yttrium scandium indium nitride (YSc2InN4) (space group R3m) / DFT (PBEsol) / mean electron effective mass: 0.40 m_e